Simulation summary

DFT (r2SCAN) predicts that NaI [P63/mmc] has a ΔH_f of -1.47 eV/atom. In the lab, NaI (Fm-3m) shows a formation enthalpy of -287.8 kJ/mol (298 K).
DFT (r2SCAN) gives Mn2AlGe2 [P63/mmc] a ΔH_f of 0.04 eV/atom.
r2SCAN+U predicts that Zn2VO(PO4)2 [I4cm] has a ΔH_f of -2.32 eV/atom.
DFT (r2SCAN) gives AgHf2O3(BO3) [P321] a ΔH_f of -2.72 eV/atom.